r²SCAN+rVV10 gives C14H8Se2 [P21/c] (+2% (100) biaxial strain) (remark: doubtful) a hole mass (harmonic mean over directions) of 3.051 m_e.
SCAN gives Mn2O7P2 [P21/c] a hole mass (harmonic mean over directions) of 1.610 m_e and a largest spin moment on one atom of 4.590 μB.